Computed values

Crystal & System & Method & Remark & Log10 of the net rate per site in s⁻¹, ignoring competing reactions (250 °C) & Log10 of the net rate per site in s⁻¹, ignoring competing reactions (400 °C) & Log10 of the net rate per site in s⁻¹, ignoring competing reactions (550 °C) \\
\hline
m-HfO2(-111) with surface hydroxyls present as bridging OH (2.3 nm⁻²) and terminal OH (2.3 nm⁻²) & reaction MoO2Cl2 → MoO2Cl* + Cl* at a full inhibitor layer of butanethiol (bound by BuSH + OH* → C4H9S* + H2O; 3.8 per nm²), less one molecule per cell,, 1.31 nm² supercell, gas pressure 10 Pa & transition-state theory on r²SCAN+rVV10 & not checked against measurements; in the adsorbed product the ligand only bridges to the surface; the product can fall back, so it assumes a further step that takes 1 s; with estimated vibrations & -1.0 & -0.8 & -2.4 \\
amorphous SiO2 surface with an OH density of 4.1 nm⁻² & reaction O-H* + MoCl5 → O-MoCl4* + HCl at a full inhibitor layer of phenol (bound by phenol + OH* → C6H5O* + H2O; 4.1 per nm²), less one molecule per cell,, 1.45 nm² supercell, gas pressure 10 Pa & transition-state theory on rev-vdW-DF2//r²SCAN+rVV10 & not checked against measurements; one patch of a glass that a learned potential made; the slab has a lower form; with estimated vibrations & -17.9 & -14.0 & -11.5 \\